- SrPdPH in P-6m2: a learned potential, which relaxed it where DFT didn't MLIP equilibrium volume V0 15.79 A^3/atom, formation energy of the structure optimised solely with a machine-learnt potential -0.690 eV/atom, ΔE_hull from MLFF-only structural relaxation 138 meV atom⁻¹